1. Cu5Ga in No. 189: r2SCAN meta-GGA K_0 155 GPa
2. Ca8Cr3N8 in No. 12: r2SCAN meta-GGA K_0 81 GPa
3. Sc6BiSb2Se3 in No. 12: r2SCAN meta-GGA K_0 75 GPa
4. Zr2CoGa2 in C2/m: r2SCAN meta-GGA K_0 125 GPa